Calculations on WAs2 (No. 36) with r²SCAN yield a volume of 17.1 A^3/atom.
Calculations on a Zr atom occupying a Ca lattice site in Ca2IrPt3Si4 (No. 21) (sublattice concentration 1/6) with vdW-DF-C09 yield an electronic DOS in a window of about ±0.4 eV centered on the Fermi energy of 0.380 states/eV per atom.